DFT results

Calculations on brittle cleavage along a (001) sheet of In solutes occupying Si lattice sites in molybdenum disilicide (MoSi<sub>2</sub>) (space group I4/mmm) (C11b structure, 2.44 In per nm² or 1 per 4 primitive cells of the plane, neutral cell, cut between atomic planes 1.33 Å apart, with Si outermost on both sides) with r²SCAN+rVV10 on r²SCAN geometries (remark: not checked against measurements) yield an E<sub>seg</sub> per In atom (bulk → relaxed cleavage surface, negative values weaken cohesion) of -2.38 eV, a change in relaxed work of separation ΔW<sub>sep</sub>/W<sub>sep</sub>,0 relative to the pure crystal of -17.0 % and a Griffith work of fracture after relaxation (both fracture surfaces together) of 4.54 J/m2.